1. Ga2Al2As3Bi [Fmm2, No. 42]: PBEsol arithmetic mean of the Voigt and Reuss shear moduli 35.15 GPa, modulus of elasticity (Hill average) 88.66 GPa, isotropic Poisson ratio (VRH) 0.261, longitudinal sound velocity v_l (polycrystalline) 4.546 km/s, v_t (polycrystal) 2.585 km/s
2. ZnIn3PTeSe3 [P1]: PET-MAD-S 1.6 (machine-learned potential) arithmetic mean of the Voigt and Reuss shear moduli 20.54 GPa, modulus of elasticity (Hill average) 51.36 GPa, highest phonon frequency at q = 0 for the cell used in the calculation 324.0 cm-1, energy relative to the composition-weighted average of ZnIn3PTe4 and ZnIn3PSe4 in their P1 forms 5.068 meV atom⁻¹, isotropic Poisson ratio (VRH) 0.250, longitudinal sound velocity v_l (polycrystalline) 3.434 km/s